Simulation summary

a mean-field microkinetic model on optB88-vdW//rev-vdW-DF2 (worse than guessing on published processes) run on thermal atomic layer deposition of Rh on Rh(111) using [RhCl(CO)2]2 and NH3, doses: 10 Pa for 2 s then 100 Pa for 10 s, with 5 s purges (remark: this model missed its lab check; depends on steps whose barriers are unknown; the model has no sink for the precursor's carbon, so any that stays limits growth; unlimited, CVD-like growth from an endless supply of gas) finished: net growth per cycle of rhodium at a deposition temperature of 300 °C = 4.0 atoms/nm², net growth per cycle of rhodium at a deposition temperature of 400 °C = 200 atoms/nm²